Calculated properties

Ni8ZnSi2 (space group Immm) by MACE-MPA-0 (machine-learned potential) -> softest optical mode frequency at q = 0 (negative if unstable) 109.4 cm^-1
MnCo$_{4}$Ga$_{5}$(110) surface (space group P4/mmm, tetragonal), film thickness 5.9 Å by DFT-r2SCAN (remark: doubtful: the cell isn't fully relaxed) -> surface energy 1.46 J m-2
Na$_{2}$Li$_{2}$HfO$_{4}$ (space group C2/m, monoclinic), neutral Li monovacancy, 27-atom host supercell, chemical potentials taken from the elemental phases by DFT-r2SCAN -> formation energy E$_{f}$ 4.68 eV
CrMn$_{3}$Ni$_{2}$ (space group Amm2, orthorhombic) by BEEF-vdW -> mean density of states in a window of roughly ±0.4 eV centred on E$_{F}$ 1.328 states/eV per atom
Cs$_{2}$SnBr$_{4}$I$_{2}$ (space group I4/mmm, tetragonal) by DD-r²SCANH -> calculated energy gap between occupied and unoccupied states 2.818 eV
Ba$_{2}$Au(100) surface (space group I4/mcm, tetragonal), film thickness 11.8 Å by DFT-r2SCAN -> mean NN distance 3.239 Å, extent of the slab's atomic coordinates along the surface normal 11.06 Å, shortest interatomic distance 3.207 Å
Ru$_{3}$P$_{2}$ (space group P-3m1, trigonal) by DFT (LDA) -> mean density of states in a window of roughly ±0.4 eV centred on E$_{F}$ 0.575 states/eV per atom
RuCuO$_{4}$ (space group Pnc2, orthorhombic), neutral Cu antisite on the Ru site, 24-atom host supercell by DFT-r2SCAN -> mean density of states in a window of roughly ±0.4 eV centred on E$_{F}$ 0.597 states/eV per atom